At the DFT (r2SCAN) level, Ti-Si divacancy in TiSi2 [Cmcm] (remark: not checked against measurements; a lower path may exist) shows a ΔVm (b axis) of 3.6 Å³, a harmonic transition state theory (hTST) attempt frequency for jumps along b of 110 THz and a magnitude of the imaginary frequency at the saddle point along b of 5.0 THz.